HSE12s run on gamma-CuTi, [110]–[001] shear strain: +0.75% finished: electronic DOS in a window of about ±0.2 eV centered on the Fermi energy = 0.470 states/eV per atom, Fermi-surface average of vF = 4.425 10⁵ m/s, strain energy per atom = 0.215 meV atom⁻¹, tangential stress = 0.598 GPa
LDA (VWN) run on InCuCo4 [F-43m, No. 216] finished: electronic DOS in a window of about ±0.2 eV centered on the Fermi energy = 1.482 states/eV per atom, spin polarisation in the vicinity of the Fermi level = -61.74 %, largest local spin magnetic moment μ_spin = 1.452 μ_B
PBEsol run on Sc3CoIn [P63/mmc], -2.4% uniaxial strain along [1-100] finished: electronic DOS in a window of about ±0.2 eV centered on the Fermi energy = 0.933 states/eV per atom, strain energy per atom = 3.290 meV atom⁻¹, uniaxial stress (+ tensile, − compressive) = -2.112 GPa
r2SCAN run on NbPd2 [Immm], at 12 GPa finished: electronic DOS in a window of about ±0.2 eV centered on the Fermi energy = 0.555 states/eV per atom, Fermi-surface average of vF = 6.100 10⁵ m/s